Simulation summary

Crystal  Space group  Case  Theory  Sn isomer shift relative to CaSnO<sub>3</sub> or SnO<sub>2</sub> [mm/s]  Quadrupole splitting ΔE<sub>Q</sub> of Sn [mm/s]  Sn-site V<sub>zz</sub> [×10²¹ V/m²]  Asymmetry parameter of the electric field gradient at Sn
Br<sub>6</sub>CaIn<sub>2</sub>Sn  R3  recoil-free γ-ray resonance absorption by tin-119  r2SCAN+rVV10  4.25  -0.12  1.44  0.00
Ca3Ru4Sn4  I-43m  119Sn Mössbauer spectrum  r2SCAN  1.77  1.66  -20.1  0.00
La2ZnSnSe5  Cmc21  119Sn Mössbauer spectrum  r2SCAN+rVV10  3.92  0.14  -1.74  0.02
Sr2Pt4Ga3Sn  P-4m2  119Sn Mössbauer spectrum  r2SCAN  1.71  0.64  -7.73  0.00